Computed values

Compound & Space group & Case & Functional & Remark & Result & observed \\
\hline
Mg2ZnS3 (11-20) surface & P-3m1 & 9.1 Å film & DFT-PBEsol & - & CBM depth below vacuum 4.04 eV & - \\
In3Te4 & R-3m & substitutional phosphorus on the tellurium site (3-fold site), 1 in 16 & rVV10 & - & ΔE_sub 0.96 eV & - \\
cubic sodium antimonate & Fd-3m & - & RPBE & - & calculated largest energy gap near the Fermi level 1.392 eV; calculated energy gap between occupied and unoccupied states 1.392 eV & NaSbO3 (ilmenite, R-3): band gap = 3.6 eV \\
ScIn2GaO6 & R3 & - & DFT-PBEsol & - & calculated band-gap energy 2.39 eV & - \\
titanium arsenide & P63/mmc & neutral titanium self-interstitial, 32-atom cell & DFT-PBE & - & largest displacement magnitude among host-lattice atoms 0.223 Å & - \\
Fe3Sn & Fm-3m & (110) surface, 6.3 Å film & DFT-r2SCAN & - & magnetic moment 2.00 Bohr magnetons per atom & - \\
Cd10SSe9 & P1 & neutral selenium self-interstitial, 40-atom cell, from the pure elements & PBEsol+D3(BJ) & doubtful: it includes the strain energy of another functional's geometry & defect formation enthalpy ΔH_f 1.27 eV & - \\
Ba2IrO4 & - & (001)-oriented film, about 13 Å thick (on the ordered crystal's own axes), with Sr for the outermost Ba & DFT-r2SCAN & - & workfunction 2.91 eV & - \\
TaSe2 & P63/mmc & - & PBE+D3(BJ) & doubtful & density of states within about 0.4 eV of the Fermi energy 0.648 states/eV per atom & - \\
PbGeCl4 & Pmn21 & - & RPBE & - & conduction-band effective mass 0.74 m_0 & - \\
Mg6SeS2Te3 & P-62m & - & HSE06+D3(BJ) & - & calculated band-gap energy 1.81 eV & - \\
orthorhombic nickel germanide (001) surface & - & 8.8 Å film & DFT-PBEsol & - & workfunction 4.57 eV & - \\
rock-salt lutetium monosulfide (001) surface & - & 21.2 Å film & DFT-PBEsol & - & mean NN distance 2.612 Å; distance between the top and bottom atomic planes of the slab 18.96 Å; shortest interatomic distance 2.520 Å & - \\
Al3SbAs2 (11-20) surface & P3m1 & 8.3 Å film & PET-MAD-S 1.6 (machine-learned potential) & - & γ_surf 0.71 J m⁻² & - \\
InGa3Te2SeS & - & two-dimensional crystal & PBE+D3(BJ) & doubtful & ionization energy 5.37 eV & - \\
Cu3TaS2Te2 & Cmm2 & - & DFT (LDA) & - & conduction-band effective mass 0.92 m_0 & - \\
TiMoS2Te2 & P3m1 & substitutional gallium on the titanium site, 1 in 4 & DFT (LDA) & doubtful: it includes the strain energy of another functional's geometry & ΔE_sub 2.32 eV & - \\
α-zirconium monosilicide & Pnma & neutral carbon interstitial, 32-atom cell, Zr-rich & DFT (LDA) & doubtful: it includes the strain energy of another functional's geometry & defect formation enthalpy ΔH_f 1.48 eV & - \\
Rh2CoCu3Ni2 & Fmm2 & - & DFT-PBE & - & density of states within about 0.4 eV of the Fermi energy 1.222 states/eV per atom; degree of spin polarisation around E_F -37.41 %; maximum local spin moment 1.739 μ_B; E_mix (ref. RhCo2Ni and RhCu2Ni, both Pmm2) 39.54 meV/atom & - \\
Zn3SSe2 & P3m1 & neutral selenium on the sulfur site, 24-atom cell, from the pure elements & PET-OMat-S+D3(BJ) (machine-learned potential) & - & defect formation enthalpy ΔH_f 0.38 eV & - \\
RuNi2Si6 & I4/mmm & (100) surface, 7.8 Å film & DFT-PBEsol & doubtful: it includes the strain energy of another functional's geometry & γ_surf 1.54 J m⁻² & - \\
antimony & - & (0001)-oriented film, about 15 Å thick, with As for the outermost Sb & DFT-HSE06 & doubtful: this k-mesh is coarse for a metal & workfunction 5.14 eV & - \\
AuCu3-type ScIn3 & Pm-3m & neutral oxygen interstitial, 32-atom cell, In-rich & DFT-PBEsol & - & defect formation enthalpy ΔH_f -2.13 eV & - \\
gallium phosphide & - & (110)-oriented film, about 8 Å thick & DFT-HSE06 & - & calculated band-gap energy 1.89 eV & - \\